First-principles data

crystal; symmetry; system; theory; CBM depth below vacuum [eV]
germanium oxide; Pna2_1; (010) face, 14.3 Å thick layer; r2SCAN+rVV10; 5.3